Q: What does LAK give for Ga2AlAsSb2 in P3m1 ([0001] axis strained uniaxially by +2.25%)?
A: The mean atomic volume is 28.9 Å³ per atom.

Q: What does DFT (PBEsol) give for LiAuTe in F-43m?
A: The mean atomic volume is 21.9 Å³ per atom.